First-principles data

Q: What does PBE give for Hf5Os4Ir in P4/mmm?
A: The density is 17.63 g/cc, the decomposition energy ΔE_d (compound minus competing phases) is 19 meV per atom, the E_coh is 8.00 eV per atom and the DOS(E_F) is 0.30 per eV per atom.

Q: What does PBE give for double perovskite La2ZnTiO6?
A: The density is 6.38 g/cc, the decomposition energy ΔE_d (compound minus competing phases) is 44 meV per atom and the E_coh is 6.32 eV per atom.

In experiments on TeO2 (P41212), the cohesive energy is 241.8 kcal/mol. In experiments on TeO2 (tetragonal, P41212), the density is 5.99 g/cm³ (298 K, X-ray density).
Task: estimate the r2SCAN result for TeO2 in P62.
Answer: density 4.89 g/cc and E_coh 3.62 eV per atom

Q: What does r2SCAN give for Pd6In5 in P3m1?
A: The density is 10.15 g/cc, the E_coh is 3.84 eV per atom and the DOS(E_F) is 0.411 per eV per atom.

Q: What does r2SCAN give for LuSeF in P4/nmm?
A: The density is 8.99 g/cc, the decomposition energy ΔE_d (compound minus competing phases) is 77 meV per atom and the E_coh is 5.62 eV per atom.

Measurements on KWSbO6 (pyrochlore-related, Fd-3m) find a density of 5.4886 g/cm³ (powder, calculated from X-ray cell).
Task: estimate the r2SCAN result for KWSbO6 in P1.
Answer: density 5.95 g/cc and E_coh 5.15 eV per atom

Task: estimate the r2SCAN result for Na3VO4·3H2O in R3.
Answer: density 2.49 g/cc, decomposition energy ΔE_d (compound minus competing phases) -20 meV per atom and E_coh 4.13 eV per atom

Task: estimate the PBE result for CuSiNS in Pca21.
Answer: density 3.95 g/cc, decomposition energy ΔE_d (compound minus competing phases) 83 meV per atom and E_coh 4.70 eV per atom